Calculated properties

With HSE06, we obtain for wz-GaN:Be,Sn with 4.17% Be and 4.17% Sn as percentages of all cation sites (0 GPa, Ga44Be2Sn2N48 quasirandom supercell, single configuration) (remark: this method missed its lab check) a computed band gap Eg (counting any defect levels) of 3.01 eV. Calculations on Rh on the Ga site in IGZO (space group P2/m, #10) (Ga and Zn ordered in rows, charge +1, spin 1/2, about Cs symmetry, nucleus: Ga with 4 O at 1.88 to 1.91 Å, 3.15 Å from the atom with the most spin) with DD-PBE0 on HSE06 geometries (remark: the isotropic part lacks core polarization) yield a gallium-69 contact hyperfine constant of -6.92 MHz and a b(⁶⁹Ga) (axial hf term, A∥ = a + 2b) of 0.35 MHz. Calculations on outward N diffusion at Ir(111) (least strongly bound atom of the N adlayer (10.3 nm⁻², 6 per cell), from its lowest-energy site within 2.15 Å below the surface to its lowest-energy adsorption site, other adatoms remaining on the surface) with rev-vdW-DF2 (remark: not checked against measurements) yield an overall activation energy (no ZPE) of 1.88 eV, a zero-point energy correction to the barrier of -0.03 eV and a rate prefactor ν at 300 °C of 8.7e+12 s⁻¹. With LC-ωPBE-D3(BJ)/SMD//B3LYP-D4, we obtain for the Si(OH)-Si + HF2⁻ reaction in water (Si–Si cleavage below the dimer, H-capped Si9 cluster of Si(100)) (microsolvated by 3 extra waters, 1 mol/L etchant, associative route) (remark: this method missed its lab check) a ΔG of the product complex vs. separated reactants (25 °C) of -55.3 kJ mol⁻¹. Calculations on TiCl3 on the silicon-terminated (021) surface of C49-phase TiSi2 (lattice parameters a < c < b) with rev-vdW-DF2 (remark: the surface itself rearranges) yield a d(Ti_ads–Si_surf), shortest of 2.50 Å, a minimum Ti-Ti bond length between adsorbate and surface of 3.18 Å, a d(Cl_ads–Ti_surf), shortest of 2.54 Å and a largest Ti-Cl bond length inside the adsorbate of 2.46 Å. With r2SCAN, we obtain for Lu on the Hf site next to Si on the Hf site in m-hafnia (charge -1, C1 symmetry, local vibrational mode: the highest of 2, mainly a stretch of O-Si) a fractional contribution to the kinetic energy of the mode from one oxygen atom located 1.63 Å from the defect silicon of 0.74, a KE(defect Si)/KE(mode) of 0.18 and a fractional contribution to the kinetic energy of the mode from one oxygen atom located 1.69 Å from the defect silicon of 0.03. With ωB97M-V//ωB97X-D3(BJ), we obtain for OH⁻ formation from CoO(OH)2 by gas-phase DEA with loss of neutral CoO(OH) (remark: not checked against measurements; the double hybrid and the other functionals disagree) a thermodynamic threshold (T = 0 K) of 0.36 eV. With ωB97M-V//ωB97X-D3(BJ), we obtain for the gas-phase dissociation ReO2(OMe)⁻ → ReO(OMe) + O⁻ (remark: not checked against measurements) a D(0 K) of 6.99 eV.